Calculated properties

At the r2SCAN ΔSCF on r2SCAN+rVV10 geometries level, a surface O atom (bonded to Hf, and to Mo of the adsorbate; accepting an H bond from O; 0.3 Å above the adsorbate-free surface's top heavy atom; one of 2 alike) beside the adsorbed product of the step O-H* + O-MoO2Cl* → (O)2MoO2* + HCl (earlier: MoO2Cl2 binds at O-H and loses Cl as HCl) on hydroxylated monoclinic HfO2(-111), with 2.3 terminal OH and 2.3 bridging OH per nm² (coverage 0.76 per nm²) (remark: its lab check passed, but had no case like this; the product may have lower forms) shows an O 1s BE (vs. E<sub>vac</sub> of the adsorbate-free surface, one-point calibration to experiment) of 535.25 eV, an O 1s core-level shift with respect to the substrate line of 0.04 eV, an initial-state component of the O 1s binding energy shift with respect to the substrate line of 0.08 eV and a ΔBE_final(O 1s) vs. substrate peak of -0.04 eV.
At the r2SCAN+rVV10//rev-vdW-DF2 level, solid Zn(C14H28N3OS)2 (C14H28N3OS has SMILES CC(C)N(C(=O)N=C([S-])N(C(C)C)C(C)C)C(C)C) (molecular solid, space group P21, 2 formula units in the primitive cell) (remark: the same calculation in rev-vdW-DF2 missed its lab check on differences between like compounds; melting and decomposition are ignored; a very soft mode may overstate the entropy and pressure) shows a log10 VP (Pa, 200 °C) of -0.2.
At the r2SCAN+rVV10 level, Sb_6 on clean rutile TiO<sub>2</sub>(110) (unreacted with the surface) (remark: this method missed its lab check; depends on the slab's thickness) shows a relative energy of the upright or heaped isomer with respect to the flat-lying isomer of -0.91 eV.
At the r2SCAN level, the (N<sub>i</sub> + N<sub>C</sub>) complex in 4H-carborundum (4H polytype, charge +1, Cs symmetry, local vibrational mode: the 2nd highest of 5) shows a harmonic vibrational frequency of 1079 1/cm, a harmonic LVM frequency (defect nitrogen pair as ¹⁵N¹⁵N instead of ¹⁴N¹⁴N) of 1051 1/cm and a harmonic vibrational frequency with silicon-30 substituted for silicon-28 at a site 1.67 Å from the defect's nitrogen atom of 1073 1/cm.
According to ωB97M-V/SMD//B3LYP-D4, NH<sub>3</sub>-mediated Ge–Si bond hydrolysis in GeH(SiH<sub>3</sub>)<sub>2</sub>–SiH<sub>3</sub> (SiGe cluster model) in water (direct reaction in 1 M etchant without forming an adduct, 3 extra explicit solvent waters) (remark: this method missed its lab check) has a relative Gibbs energy of the pre-reactive complex (25 °C, separated reactants as zero) of 25.9 kJ mol⁻¹, a ΔG‡(TS1) from separated reactants for Ge–O formation, Ge–Si cleavage and H transfer at 25 °C of 178.2 kJ mol⁻¹, a Gibbs free energy of the intermediate (bond cleaved, new group on the central atom) relative to the separated reactants at 25 °C of 152.8 kJ mol⁻¹, a free energy of the hydrogen-transfer transition state TS2 with respect to the isolated reactants at 25 °C of 164.1 kJ mol⁻¹ and a free energy of the product complex with respect to the isolated reactants at 25 °C of 39.4 kJ mol⁻¹.
At the r2SCAN + one-dimensional multiphonon theory with HSE06 coupling level, the (Sn<sub>Si</sub> + In<sub>Si</sub>) complex in diamond cubic elemental silicon (total magnetic moment 1 μB for q = 0 and 0 μB for q = -1) (remark: the pair isn't bound at some charges; from an extrapolated curve; other routes probably dominate; such values missed their lab check badly, and real capture can be far faster) shows an electron trapping cross-section at 300 K, direct multiphonon mechanism, trap charge 0 before capture of 2.8e-20 cm² and a direct NMP hole capture cross section, 300 K, charge state -1 of 8.8e-15 cm².
According to binary-encounter-Bethe (BEB) theory on G0W0 levels//ωB97X-D3(BJ), gaseous GeBr2 (name: dibromogermylene) (remark: not checked against measurements) has a total electron impact ionisation cross-section at 10 eV of 0.0114 Å², a total electron impact ionisation cross-section at 12 eV of 0.881 Å², a total electron impact ionisation cross-section at 15 eV of 3.28 Å², a total electron impact ionisation cross-section at 20 eV of 6.56 Å², a total electron impact ionisation cross-section at 30 eV of 10.3 Å² and a total electron impact ionisation cross-section at 50 eV of 12.5 Å².
According to r2SCAN, the (H<sub>i</sub> + Y<sub>Zr</sub>) complex in hafnium zirconate (HfZrO<sub>4</sub>) (space group No. 7) (total magnetic moment 0 μB for q = 0 and 1 μB for q = -1) (remark: one charge is never the lowest (negative U); one charge would lose its carrier to a band; such energies were too low in their lab check) has an optical ionization energy (vertical) for electron detrapping from charge -1 of 1.06 eV.
At the binary-encounter-Bethe (BEB) theory on G0W0 levels//ωB97X-D3(BJ) level, gaseous HfCp2Br2 (name: dibromobis(cyclopentadienyl)hafnium) (remark: not checked against measurements) shows a peak electron-impact total ionization cross section (TICS) of 37.3 Å² and a peak position of the electron-impact ionization cross section of 67 eV.
According to LAK ΔSCF on r2SCAN geometries, an O atom (neighbours Ga at 1.82 Å (which has 4 O), Ga at 1.91 Å (5 O), Ga at 1.95 Å (5 O); 3.56 Å from the defect) at an O vacancy holding one H (charge -1; as H on metal; the missing O was bonded to 3 Ga; nearest metals Ga at 1.8 Å, Ga at 1.8 Å, Ga at 2.5 Å, Ga at 3.4 Å and Ga at 3.7 Å) in amorphous Ga-Zn oxide (Ga:Zn = 5:1) (remark: not checked against measurements; a learned potential made the glass; metals trap two of the electrons; without the cell's charged background, about 0.2 eV higher per unit of positive charge) has a core-electron binding energy shift ΔCEBE of O 1s from the O mean in the defect-free film of -0.27 eV.
According to r2SCAN with a full core hole, an O atom (neighbours Ga at 1.87 Å (which has 4 O), Zn at 1.96 Å (4 O), In at 2.21 Å (6 O), In at 2.59 Å (6 O)) in a-In–Ga–Zn–O with cation ratio In:Ga:Zn = 2:1:1 (non-defective cell, melt-quench realization 7, spectrum broadened by 1 eV, photon energies calibrated using the experimental ZnO peak) (remark: such values missed their lab check; a learned potential made the glass) has an O K-edge onset energy (σ = 0.25 Mb) of 532.08 eV, a center of gravity of the O K-edge absorption from 528 to 548 eV of 538.42 eV, an oxygen K-edge absorption peak energy (1st of 4 peaks) of 534.0 eV, an O K-edge absorption peak energy (2nd of 4 peaks) of 536.7 eV, a photon energy at the 3rd of 4 O K-edge absorption maxima of 538.6 eV and an energy of the 4th of 4 peaks in the oxygen K-edge X-ray absorption spectrum of 542.9 eV.
At the rev-vdW-DF2 level, the transition state for diffusion of O into the stepped Rh(211) surface (the most weakly bound atom of an adsorbed layer of 9.9 O atoms/nm² (7 per cell), with the others left on the surface, between its most stable site up to 2.15 Å deep and that 2.15 to 4.3 Å deep) (remark: a whole plane shifted sideways, so it may depend on the slab's size) shows a signed vertical distance of O above the clean slab's top atoms of -2.22 Å, a d<sub>min</sub>(O–Rh) of 1.89 Å, a r(O···O) to the closest other O in the layer of 3.37 Å and a net Bader charge of O of -0.81 e.
At the HSE06 ΔSCF level, an O atom (bonded to 3 Hf at 2.06 to 2.11 Å; 3.9 Å from the defect's centre; 2.1 Å into the amorphous HfO2 from the interface) at interstitial H (charge +1; 5.8 Å into the amorphous HfO2 from the interface) in a stack of a-HfO<sub>2</sub> on a-SiO<sub>2</sub> (remark: atoms' shifts narrowly missed their lab check; one small model of the interface) shows an O 1s binding energy shift with respect to the same atom without the defect of 0.00 eV.
According to ωB97M-V/C-PCM//B3LYP-D4, Al–N oxidation by Br<sub>2</sub>(aq) in AlN modeled as the Al(OH)<sub>2</sub>(H<sub>2</sub>O)-NH<sub>2</sub> cluster (microsolvated by 3 additional H2O, c(etchant) = 1 mol/L, oxidation in multiple steps) (remark: this method missed its lab check; a structure keeps a stray imaginary mode; includes the metal's uptake of water; the metal may hold too few waters) has a ΔG(separated reactants → Al-N cleavage TS3) at 25 °C of 23.0 kJ mol⁻¹.
At the HSE06 (relaxed in HSE06) level, interstitial hydrogen in amorphous tin zinc oxide (Sn:Zn = 1:1) (averaged across samples, E<sub>F</sub> at the CBM, relative to half the H<sub>2</sub> energy) (remark: a learned potential made the glass; not checked against measurements) shows an E<sub>form</sub> (q = +1, most stable site) of -1.19 eV and a lowest formation energy over sites at charge -1, considering only hydride configurations at -1 of 0.81 eV.
At the r2SCAN level, the (N<sub>P</sub> + Mg<sub>Ga</sub>) complex in zinc blende gallium monophosphide (space group No. 216) (charge -1, C3v symmetry, local vibrational mode: the 3rd highest of 3, in a phonon gap) shows a mode KE fraction on one P at 2.53 Å from defect Mg (3rd highest of 3 values) of 0.05 and an angle between ⟨111⟩ and the displacement of the defect Mg atom of 1 °.